DFT results

Ce-doped ZnO (P63mc, 2.78% of Zn sites substituted, 1.2×10²¹ cm⁻³), neutral dopant superlattice, lattice fixed at the undoped r2SCAN value, Cs site, without SOC
functional: LAK on r²SCAN geometries
remark: the same calculation in HSE06 missed its lab check; another form is close in energy, and other methods may prefer it
calculated change in the band gap (undoped host with as many electrons in jellium): -0.009 eV
rise of the absorption edge (undoped host with as many electrons in jellium): 1.313 eV
optical effective mass (undoped host with as many electrons in jellium): 0.469 m_e
unscreened plasma energy (undoped host with as many electrons in jellium): 1.86 eV